Calculated properties

H-doped Σ11 (113)[1-10] symmetric tilt grain boundary in fcc Ir, solute coverage of one atom per 0.86 nm² by r2SCAN meta-GGA (remark: this method missed its lab check) → min E_seg vs. interstitial solute in bulk Ir (E_seg < 0: segregation favored) -0.43 eV